According to HSE06 on r2SCAN geometries, a Zn atom (bonded to 4 O; 2.87 Å from the defect) at interstitial H (charge +1; as a hydroxyl; nearest metals Zn at 2.5 Å, Ga at 2.6 Å, In at 2.6 Å, Zn at 2.9 Å and In at 3.1 Å) in a-InGaZnO4 obtained at a quenching rate of 270 K ps⁻¹ (remark: such values missed their lab check; a learned potential made the glass) has a C_Q(⁶⁷Zn) of 32.5 MHz.